First-principles data

MnIrO4 (I4_1md), neutral Ir antisite on the Mn site, supercell of 24 atoms
functional: r2SCAN+rVV10
total spin moment ms of the cell: 1.989 μ_B
highest spin magnetic moment among all atomic sites: 2.542 μ_B

double perovskite La2MgGeO6, K at the La position, 1-in-6 replacement
functional: rev-vdW-DF2
total spin moment ms of the cell: 1.944 μ_B
highest spin magnetic moment among all atomic sites: 0.292 μ_B

TlNaCs2F6 (Fm-3m), O at the F position, 16.7% O-doped
functional: DFT-PBEsol
total spin moment ms of the cell: 1 μ_B
highest spin magnetic moment among all atomic sites: 0.894 μ_B

gallium(II) sulfide (GaS) (R-3m), Fe at the S position, 1-in-26 replacement
functional: r2SCAN+rVV10
total spin moment ms of the cell: 2 μ_B
highest spin magnetic moment among all atomic sites: 2.603 μ_B